First-principles data

When the (10-10) face of NiHfGe [#186] (thickness t = 7.0 Å) is calculated with BEEF-vdW, the work function Φ is 4.96 eV. We ran rMS-RPBEl on the (110) face of AgFeSc2 [#123] (thickness t = 8.8 Å) (remark: doubtful) and found that its work function Φ is 3.59 eV.